Q: What does PBEsol on HSE06 geometries give for In-site vanadium in bixbyite In2O3 (Ia-3, cubic) (charge +1, spin 1/2, on the In site with 6 O at a mean 2.19 Å, about C2 symmetry, nucleus: V with 6 O at 1.88 to 2.19 Å, part of the defect and with the most spin) (remark: not checked against measurements)?
A: The CQ(⁵¹V) is -2.88 MHz.

Task: estimate the r2SCAN on HSE06 geometries result for Zr-site vanadium in baddeleyite (ZrO2) (charge -1, spin 1, about C1 symmetry, nucleus: V with 7 O at 2.02 to 2.33 Å, part of the defect and with the most spin) (remark: not checked against measurements).
Answer: CQ(⁵¹V) -4.62 MHz

Task: estimate the HSE06 result for Ga-site vanadium in Ga1 In1 O4 Zn1 (P2/m, monoclinic) (Ga and Zn ordered in rows, charge 0, spin 1, about Cs symmetry, nucleus: V with 5 O at 1.89 to 2.14 Å, part of the defect and with the most spin) (remark: not checked against measurements).
Answer: CQ(⁵¹V) 7.87 MHz and asymmetry of the EFG tensor 0.25